formula	symmetry	case	functional	partial charge on gold from Bader analysis [e]	μ(Au) [Bohr magnetons]	trace of the relaxation volume tensor [Å3]	minimum Au-Si distance [Å]	minimum Au-Mo distance [Å]
MoSi<sub>2</sub> (molybdenum disilicide)	I4/mmm	Au interstitial	r²SCAN	-2.55	0.0	29.2	2.23	2.67